Simulation summary

A Mn-for-Sn substitution in cassiterite (SnO₂) (μ_tot(q = 0) = 3 μB, μ_tot(q = -1) = 4 μB) was studied in HISS, where its ΔQ (0/-1) equals 1.83 amu^½ Å and its largest atomic displacement between the 0 and -1 charge states equals 0.21 Å. missing O atom near the interface of a HfSiO₄ film on Si(001) (5.6 Å inside amorphous HfSiO₄ from interface 1 between HfSiO₄ and the upper (001) surface of Si, site with 1 Hf + 1 Si coordination) was studied in HSE06 (remark: one site in one model; one charge is only metastable; not converged with the cell's size; a lower structure may be missing; this method missed its lab check; includes rebonding), where its ΔQ (+2/0) equals 22.3 amu^½ Å. Within HSE06, C replacing Si near the SiO₂/4H-SiC interfaces on both polar faces (model 3) (within the 4H-SiC layer, 1.6 Å from its C-polar (0001̄) face adjoining SiO₂ at interface 2, site bonded to 4 C) (remark: one site in one model; this method missed its lab check; includes rebonding) is found to have a ΔQ (+2/0) of 4.0 amu^½ Å. Within r2SCAN, a Ni-for-Hf substitution in Hf1 O4 Si1 (#141) (μ_tot(q = -1) = 3 μB, μ_tot(q = -2) = 2 μB) is found to have a ΔQ (-1/-2) of 2.34 amu^½ Å and a largest atomic displacement between the -1 and -2 charge states of 0.25 Å.